HfY2Mg3 [P4/mmm, no. 123] / r2SCAN / volume per atom: 25.3 Å³/atom
Ga2AlInAs2Sb2 [Pm, no. 6] / r2SCAN / hole effective mass (harmonic mean over directions): 0.113 m0 / highest Γ-point phonon frequency of the simulation cell: 340.1 cm^-1 / InGa3As2Sb2–InAl3As2Sb2 mixing energy (Pm endmembers as reference): 1.739 meV atom⁻¹
W2OF8 [C2/m, no. 12], (001) plane strained biaxially by +3.6%, remaining dimensions unchanged / HISS / calculated minimum direct energy gap: 1.755 eV
LaBaTe2 [R-3m, no. 166], +1% biaxial strain parallel to (0001) / HSE06 / DOS within ~0.2 eV of EF: 0.431 states/eV per atom / average Fermi velocity: 6.001 10⁵ m/s / strain energy: 1.410 meV atom⁻¹ / mean in-plane stress (negative in compression): 0.550 GPa
GaZn2Mo [P4/mmm, no. 123] / HSE06 / C13: 119.2 GPa / C33: 192.8 GPa / C44: 94.66 GPa / Voigt-Reuss-Hill Poisson ratio ν_VRH: 0.301
TaLaCa2Se6 [R-3, no. 148] / HSE06 / calculated band gap Eg: 1.38 eV
TaV2Ir3Rh3Zn3 [Imm2] / PBEsol / compression modulus: 256 GPa
InRu3Ti4 [P4/mmm, no. 123] / PET-OMat-S (machine-learned potential) / C44: 73.25 GPa / Voigt-Reuss-Hill Poisson ratio ν_VRH: 0.328 / polycrystalline P-wave velocity: 5.572 km s⁻¹ / isotropic aggregate VS: 2.817 km s⁻¹ / elastic Debye temperature θD: 375.8 K
ZnHg2PbS4 [I-42m, no. 121], fixed CdHg2ZnS4 cell / PBEsol0+SOC / calculated band gap Eg: 2.07 eV
LiAlSe2 [P-4m2] / AFQMC / crystal binding energy relative to isolated atoms: 3.720 eV atom⁻¹
Al2SrBa2AsP3 [Cm, no. 8] / HSE06 / effective mass of electrons: 0.34 m0
Ga3InP3Sb [Pm, no. 6] / MACE-MPA-0 (machine-learned potential) / volume per atom: 24.5 Å³/atom
GaInSc2N4 [R3m, no. 160] / PET-OMat-S (machine-learned potential) / ΔHf: -0.90 eV atom⁻¹
Na2Hf2O5 [C2/m], -0.75% uniaxial strain along [100] / r2SCAN / a-axis length: 12.52 Å / unit-cell parameter b: 3.874 Å / lattice constant c: 6.058 Å / ρ_calc: 5.475 g/cc / average nearest-neighbor distance: 2.015 Å / distance from oxygen to the closest atom in its first coordination shell: 1.875 Å
MgGa2S3Te [P1] / rMS-RPBEl / effective mass of electrons: 0.28 m0
Ni2Nb2GeSi [P4mm, no. 99] / r2SCAN / ρλ along the c-axis: 6.900 10⁻¹⁶ Ω m²
AlTi2N [P63/mmc, no. 194], under +2.25% shear between [0001] and [11-20] / PBEsol / room-temperature resistivity: 18.5 micro-ohm cm; vs expt.: unstrained AlTi2N (211 MAX phase, P63/mmc): resistivity 34.3 μΩ cm (300 K, sample b, residual resistivity ratio 2.8)
AgAu2TeSe3I [Cm], -1.5% uniaxial strain along [001] / HSE06 / calculated band gap Eg: 1.45 eV
Ga3AlSe6 [P1, no. 1] / PET-OMAD-S (machine-learned potential) (remark: without LO-TO splitting) / highest Γ-point phonon frequency: 392 cm^-1
Pt5Fe4 [I4/mmm, no. 139] / PBEsol+DMFT / max. long-lived d moment (PM state): 2.724 μ_B / instantaneous d-shell moment (maximum over sites): 2.910 μ_B
Ni2ZrCd [P4/mmm, no. 123] / r2SCAN (remark: without LO-TO splitting) / highest Γ-point phonon frequency: 217 cm^-1
Bi2Ca3Ba3SbH3 [R32, no. 155], at 2 GPa / r2SCAN / minimum optical phonon frequency ω_min at the Γ point (imaginary modes negative): 44.76 cm^-1
IGZO [R3m, no. 160], under +1.5% shear between [0001] and [11-20] / r2SCAN / strain energy: 0.511 meV atom⁻¹ / τ_shear: 0.952 GPa
HfVTi2N4 [I4/mmm] / LDA (remark: not the ground state; doubtful) / DOS within ~0.2 eV of EF: 0.570 states/eV per atom
AlCoVLi [F-43m, no. 216], -2.4% biaxial strain parallel to (001) / B1WC / volume per atom: 11.0 Å³/atom
PdV [P4/mmm, no. 123] / optB86b-vdW / in-plane ρ0 × λ (⊥ c): 6.935 10⁻¹⁶ Ω m² / ρλ along the c-axis: 7.450 10⁻¹⁶ Ω m²
Ga3InTe3S [P3m1, no. 156] / HSE06+D3 / calculated minimum direct energy gap: 1.303 eV
tantalum pentoxide [Cmmm, no. 65], at 6 GPa / PBEsol (remark: without LO-TO splitting) / highest Γ-point phonon frequency: 898 cm^-1
cubic cesium cadmium chloride [Pm-3m, no. 221] / SevenNet-0+D3(BJ) (machine-learned potential) / minimum optical phonon frequency ω_min at the Γ point (imaginary modes negative): 42.97 cm^-1
wurtzite silicon carbide, +0.75% biaxial strain parallel to (11-20) / PET-OMAD-S (machine-learned potential) / strain energy: 1.894 meV atom⁻¹ / mean in-plane stress (negative in compression): 3.883 GPa
spinel magnesium indium selenide / HSE06 / minimum optical phonon frequency ω_min at the Γ point (imaginary modes negative): 42.06 cm^-1
ZnPd3 [Pmmm, no. 47], fixed Rh3Zn cell / PBEsol / EPC constant λ: 0.199 / electron mean free path λ (300 K): 15.82 nm